r²SCAN+rVV10 gives CaLa2Te4 (P2/m) a modulus of rigidity (G) of 20.1 GPa, an E-modulus of 50.2 GPa, a Poisson's ratio of 0.25, a D_calc of 5.21 g/cm^3, an incompressibility K of 32.6 GPa and an elastic anisotropy (universal index) of 0.68.
HSE06 gives BaF2Fe2O7P2 (Pmmn) a calculated minimum direct band gap of 4.14 eV.
HSE06 predicts that KMnSe2 (P-1) has a calculated energy gap of 0.94 eV.
r²SCAN gives Cs3AmF7 (Cm) a VB1–VB2 splitting in the spin channel of the VBM of 0.10 eV and a magnitude of the VBM offset between spin channels of 0.99 eV.
r²SCAN gives Bi2Pd6SbSr3 (P-3m1) a volume of 24.0 A^3/atom.
r²SCAN gives B3BrO9Sr5 (C2221) a K_0 of 77 GPa.
r²SCAN predicts that In2MgRh2 (P4/mbm) has an unscreened free-carrier plasma energy ħω_p of 4.66 eV, a lowest unscreened intraband plasma energy over electric-field directions of 4.33 eV, a lowest plasmon energy of 11.85 eV, a plasmonic figure of merit −ε′/ε″ at 633 nm of 0.13, an opaque-surface solar absorptance α_sol of 46 % and a visible light transmittance of a 10 nm film of 34 %.
r²SCAN+rVV10 gives BaPTa (P4/nmm) a first-neighbor distance r(Ta–P) of 2.60 Å and a first-neighbor distance r(Ba–P) of 3.21 Å.
r²SCAN predicts that AsCu2La2O2S (P4mm) has a volume-normalized absorption cross section of a small nanosphere in water (400–700 nm) of 3.9 μm²/μm³ and a volume-normalized absorption cross section of a small nanosphere in water (700–1350 nm) of 13 μm²/μm³.
r²SCAN predicts that HfVIr (Imma) has an interband ε_2 averaged over 800–2500 nm of 40.
r²SCAN gives AsC2InTi4 (P-6m2) a R(450 nm) of 46 %, a R(550 nm) of 48 %, a R(633 nm) of 50 % and a R(650 nm) of 49 %.
r²SCAN+U gives Ca3Mn2O12Si3 (I41/a) a hole effective mass m_h* in the (001) plane of 31 mₑ and a c-axis hole effective mass of 49 mₑ.
r²SCAN predicts that AlAu2La8 (Imm2) has an avg. Bader charge (La) of 0.74 e, an avg. Bader charge (Au) of -2.10 e and an avg. Bader charge (Al) of -1.75 e.
r²SCAN gives Ir3Si (I4/mcm) an elastic stiffness constant C11 of 467 GPa, an elastic stiffness constant C12 of 229 GPa, an elastic stiffness constant C13 of 239 GPa, an elastic stiffness constant C33 of 549 GPa and an elastic stiffness constant C66 of 161 GPa.
HSE06 predicts that S3SeV2 (Pm) has a calculated energy gap of 0.00 eV.
r²SCAN+rVV10 gives C14H11LiO4 (P-1) an avg. Bader charge (Li) of 0.91 e, an avg. Bader charge (H) of 0.12 e, an avg. Bader charge (C) of 0.21 e and an avg. Bader charge (O) of -1.30 e.